Computed values

Calculations on Sn at the Σ5 symmetric tilt grain boundary on the (210) plane with [001] tilt axis in fcc Rh (substituting for Rh 2.8 Å from the boundary plane, one solute atom per 0.81 nm²) with DFT (r2SCAN) (remark: this method missed its lab check) yield a segregation energy from a substitutional site in bulk Rh (negative if bound) of -0.16 eV.
With r2SCAN+rVV10 with HSE06 band edges, we obtain for a magnesium interstitial in alpha-GeTe (remark: a further charge may be stable; a lower state may be missing; this method missed its lab check) a highest stable charge of 2 e and a lowest stable charge of 0.00 e.
Calculations on a nitrogen interstitial in bixbyite In2O3 in Ia-3, no. 206 (charge +1, spin 1, about C1 symmetry, nucleus: In with 5 O at 2.07 to 2.22 Å and 1 N at 2.42 Å, 2.42 Å from the atom with the most spin) with PBEsol on HSE06 geometries (remark: the isotropic part lacks core polarization) yield an isotropic ¹¹⁵In hyperfine coupling a of 75.0 MHz and an axial ¹¹⁵In hyperfine coupling b (A∥ = a + 2b) of 8.49 MHz.
Calculations on NH3 adsorbed on a full inhibitor layer of acetic acid (bound by AcOH + OH* → C2H3O2* + H2O; 3.4 per nm²) on amorphous SiO2 with 4.1 OH per nm² (1.45 nm² cell) with transition-state theory on r2SCAN+rVV10 (remark: this method missed its lab check on layers' densities and losses; one patch of a glass that a learned potential made; the slab has a lower form) yield a Arrhenius activation energy of molecular desorption (250 °C) of 0.43 eV, a log10 of the prefactor of molecular desorption in s⁻¹ (250 °C) of 15.6, a log10 of the rate constant of molecular desorption in s⁻¹ (150 °C) of 10.4, a log10 of the rate constant of molecular desorption in s⁻¹ (250 °C) of 11.4, a log10 of the rate constant of molecular desorption in s⁻¹ (350 °C) of 12.1 and a log10 of the rate constant of molecular desorption in s⁻¹ (450 °C) of 12.6.